First-principles data

crystal & system & theory & electron affinity χ [eV] \\
\hline
matlockite PbFCl & (100)-oriented surface, 6.0 Å thick film & HSE06@PBE & 2.57 \\